Computed values

r²SCAN shifted to the HSE06 gap predicts that Al3GaO6 (R-3, no. 148) has an onset of direct absorption at 1 per μm of 6.96 eV, a theoretical onset above band gap of 0.07 eV, an onset of direct absorption at 10 per μm of 7.55 eV, a direct absorption at 589 nm of 0.00 per μm and an efficiency of an ideal solar cell 0.5 μm thick by direct absorption of 0.0 %.

r²SCAN shifted to the HSE06 gap gives Ga3O7P (R3m, no. 160) an onset of direct absorption at 1 per μm of 5.67 eV, a theoretical onset above band gap of 0.24 eV, an onset of direct absorption at 10 per μm of 6.74 eV, a direct absorption at 589 nm of 0.00 per μm and an efficiency of an ideal solar cell 0.5 μm thick by direct absorption of 0.0 %.

r²SCAN shifted to the HSE06 gap with spin–orbit coupling predicts that NH4CsI2 (I41/amd, no. 141) has an onset of direct absorption at 1 per μm of 4.46 eV, a theoretical onset above band gap of 0.03 eV, an onset of direct absorption at 10 per μm of 5.35 eV, a direct absorption at 589 nm of 0.00 per μm and an efficiency of an ideal solar cell 0.5 μm thick by direct absorption of 0.0 %.

r²SCAN+rVV10 shifted to the HSE06 gap gives MnNa2Se2 (Ibam, no. 72) an onset of direct absorption at 1 per μm of 3.20 eV, a theoretical onset above band gap of 0.19 eV, an onset of direct absorption at 10 per μm of 3.42 eV, a direct absorption at 589 nm of 0.00 per μm and an efficiency of an ideal solar cell 0.5 μm thick by direct absorption of 2.6 %.